Calculated properties

cubic FeIr3 (Pm-3m), Ge on the Fe site (GeFe), 1 in 8 | BEEF-vdW | electronic density of states near the Fermi level (within about 0.4 eV): 1.111 states/eV per atom | spin polarization ratio near the Fermi energy: 18.96 % | net magnetic moment of the simulation cell (spin only): 22.12 μB | largest atomic spin magnetic moment: 2.800 μB